First-principles data

SrZnOTe (space group P63mc), (11-20) surface, 6.2 Å film | SevenNet-0 (machine-learned potential) | surface energy: 0.38 J/m2